First-principles data

Q: What does transition-state theory on optB88-vdW//r2SCAN+rVV10 give for the reaction O-H* + Ru(EtCp)(dmpd) → O-Ru(dmpd)* + EtCpH (Ru(EtCp)(dmpd) = (2,4-dimethylpentadienyl)(ethylcyclopentadienyl)ruthenium) on methylated amorphous SiO₂ as a model for SiOCH, with 2.8 Si–CH₃ nm⁻² and 1.4 OH nm⁻² (1.45 nm² cell, gas at 10 Pa) (remark: r2SCAN+rVV10 missed its lab check on sticking probabilities; one patch of a glass that a learned potential made; the slab may have a lower form; with estimated vibrations)?
A: The log10 of the rate constant of the reaction from the adsorbed state in s⁻¹ (250 °C) is -2.3.